DFT results

Compound; System; Method; Remark; Energy of the molecule beside the bond before it reacts (relative to the free gas and the empty glass) [eV]
SiN:H (Si-rich, amorphous, H content 13 at.%, model Si₅₂N₅₆H₁₆); reaction Si-H + H2 → Si-H + H2 of one molecule with one Si-H bond, at one 1.46 Å bond picked as typical, with the attacked Si bonded to 1 H, 2 N and 1 Si, and the leaving H to 1 Si; rev-vdW-DF2 on r2SCAN+rVV10 geometries; "not checked against measurements; the glass is a bond-switching model"; 0.10
hydrogen-free a-SiOC containing 9 at.% carbon (Si₄₂C₁₀O₆₄ cell); reaction Si-C + HCl → Si-Cl + H-C of one molecule with one Si-C bond, at one 1.97 Å bond picked for a low transition state, with the attacked Si bonded to 2 O and 2 C, and the leaving C to 4 Si at angles of 84°, 104° and 129° to the bond; r2SCAN on r2SCAN+rVV10 geometries; "not checked against measurements; the glass is a bond-switching model"; -0.07